According to DFT (r2SCAN), orthorhombic Ge2Pd3Sr (Imma, orthorhombic) has an ε2^inter(3 eV) of 8.6 and an ε2^inter(5 eV) of 7.2.

At the DFT (r2SCAN) level, monoclinic Li2SbSe3 (C2/m, monoclinic) shows an ε2^inter(3 eV) of 5.7 and an ε2^inter(5 eV) of 8.5.

According to DFT (r2SCAN), cubic Co2SbSc (Fm-3m, cubic) has an ε2^inter(3 eV) of 17 and an ε2^inter(5 eV) of 8.9.

According to DFT (r2SCAN), hexagonal Ge2Rh6Si (P-62m, hexagonal) has an ε2^inter(0.5 eV) of 78, an ε2^inter(0.75 eV) of 61, an ε2^inter(1 eV) of 48, an ε2^inter(1.25 eV) of 45, an ε2^inter(1.5 eV) of 36 and an ε2^inter(2 eV) of 21.

At the DFT (r2SCAN) level, SrCuOSe (P63mc) shows an ε2^inter(3 eV) of 0.94 and an ε2^inter(5 eV) of 2.7.

At the DFT (r2SCAN) level, tetragonal AlB2Hf2Ru5 (P4/mbm, tetragonal) shows an ε2^inter(0.5 eV) of 58, an ε2^inter(0.75 eV) of 43, an ε2^inter(1 eV) of 27, an ε2^inter(1.25 eV) of 19, an ε2^inter(1.5 eV) of 15 and an ε2^inter(2 eV) of 13.

According to DFT (r2SCAN), Zr2AlSb3 (P-4m2) has an ε2^inter(0.5 eV) of 27, an ε2^inter(0.75 eV) of 19, an ε2^inter(1 eV) of 16, an ε2^inter(1.25 eV) of 15, an ε2^inter(1.5 eV) of 13 and an ε2^inter(2 eV) of 13.

At the r2SCAN+rVV10 level, monoclinic Cl2La4OsRh (P2/m, monoclinic) shows an ε2^inter(3 eV) of 13 and an ε2^inter(5 eV) of 6.7.